Calculated properties

HISS predicts that In₆P₂As₃Sb in P-4m2 has a me* of 0.06 mₑ.

HSE06 gives NaZn₂AlSe₃S in Cm a me* of 0.19 mₑ.

HSE06+D3(BJ) gives Pt₂BrCl₅I₂ in Cm (remark: doubtful) a me* of 0.50 mₑ.

HSE06+D3(BJ) gives GaBiSe in P2₁/m a me* of 0.55 mₑ.

HSEsol predicts that Sr₂H₂BrI in P4mm (remark: doubtful) has a me* of 0.45 mₑ.

PBEsol predicts that K₂AgYI₆ in R3 has a me* of 0.65 mₑ.

LDA+U predicts that KNa₂VO₈ in I-42m has a me* of 2.01 mₑ.

PBEsol gives ZnScGaS₃Te in P1 (remark: doubtful) a me* of 1.20 mₑ.

LDA gives ordered Mg₀.₈Zn₀.₂S in R3m a me* of 0.21 mₑ.

PBEsol predicts that Ga₂AlAsSb₂ in Imm2 has a me* of 0.04 mₑ.

PBEsol gives Ca₂AgInSe₄ in I-42m a me* of 0.19 mₑ.

SOGGA predicts that CsLuInF7 in Amm2 has a me* of 0.58 mₑ.

BEEF-vdW gives Li2Bi2O2SSe in P4mm a me* of 0.33 mₑ.

optB88-vdW predicts that NaAuPbTe₂ in P2/c (remark: doubtful) has a me* of 0.23 mₑ.

AM05 predicts that K2PdF3Br in Amm2 (remark: doubtful) has a me* of 1.30 mₑ.

MS-B86bl gives CsHgInBr₆ in P312 a me* of 0.71 mₑ.

WC predicts that ZnInGaSe₂STe in P1 has a me* of 0.13 mₑ.

HSE06 predicts that SnWS2Se2 in P-6m2 has a me* of 0.53 mₑ.

LAK gives ScAuO₂ in P6₃/mmc (under biaxial strain of +1% in the (0001) plane) (remark: doubtful) a me* of 0.78 mₑ.

r2SCAN gives ordered CdS₀.₈Se₀.₂ in Cm a me* of 0.14 mₑ.

PBEsol gives Sc₃LuO₆ in P3m1 a me* of 1.06 mₑ.

optB88-vdW predicts that InSbTeSSe in Pm has a me* of 0.22 mₑ.

r2SCAN gives Sc₆S₂Se₂Te₅ in C2/m (remark: doubtful) a me* of 0.60 mₑ.

HSE06 gives Ba₂CaBi₂ in P-3m1 a me* of 0.11 mₑ.

PBEsol predicts that Pb₄Zn₂S₃Se₃ in P3m1 has a me* of 0.66 mₑ.

r2SCAN gives TiIrZnAl in F-43m a me* of 1.29 mₑ.

PBEsol gives SrBiBO₄ in C2/m (remark: doubtful) a me* of 0.72 mₑ.

PBEsol+D3(BJ) predicts that CdZn₄S₃Se₂ in R3m has a me* of 0.13 mₑ.

r2SCAN predicts that Al5AsSb4 in R3m has a me* of 0.15 mₑ.

optB88-vdW predicts that RbLi₂AsBr₆ in R-3 (remark: doubtful) has a me* of 1.86 mₑ.

HSE06 predicts that Ga₄AsP₂Sb in I-4 has a me* of 0.11 mₑ.

r2SCAN predicts that CdZnAl₄O₈ in F-43m has a me* of 0.35 mₑ.